Computed values

reaction GeCl2(g) + e⁻ → GeCl⁻(g) + Cl(g); ωB97M-V//ωB97X-D3(BJ) (remark: not checked against measurements); thermodynamic threshold (T = 0 K) 2.85 eV
reaction Ru(CO)(PH3)(g) + e⁻ → Ru(PH3)⁻(g) + CO(g); ωB97M-V//ωB97X-D3(BJ) (remark: not checked against measurements; a ground state's spin is unsure; spin-contaminated); thermodynamic threshold (T = 0 K) 1.48 eV
the gas-phase dissociative ionization e⁻ + SiHF2Cl → SiHF2⁺ + Cl + 2 e⁻; ωB97M-V//ωB97X-D3(BJ) (remark: not checked against measurements); thermodynamic threshold (T = 0 K) 13.33 eV
gas-phase dissociative electron attachment e⁻ + MgCp(SH) → Mg(SH) + Cp⁻; PBE0-D3(BJ)//ωB97X-D3(BJ) (remark: not checked against measurements); thermodynamic threshold (T = 0 K) 1.72 eV
reaction SnH3(SH)(g) + e⁻ → SnH3⁻(g) + SH(g); PBE0-D3(BJ)//ωB97X-D3(BJ) (remark: not checked against measurements); thermodynamic threshold (T = 0 K) 1.24 eV
gas-phase dissociative ionization e⁻ + Sb(OEt)2 → Sb(OEt) + OEt⁺ (rearranged) + 2 e⁻; ωB97M-V//ωB97X-D3(BJ) (remark: not checked against measurements); thermodynamic threshold (T = 0 K) 9.08 eV
gas-phase dissociative ionization e⁻ + RhCp(CO)(PF3) → RhCp(CO) + PF3⁺ + 2 e⁻; ωB97M-V//ωB97X-D3(BJ) (remark: not checked against measurements; a ground state's spin is unsure); thermodynamic threshold (T = 0 K) 13.67 eV
BO⁺ + OH + 2e⁻ channel in electron ionization of gas-phase BO(OH); PBE0-D3(BJ)//ωB97X-D3(BJ) (remark: not checked against measurements); thermodynamic threshold (T = 0 K) 19.28 eV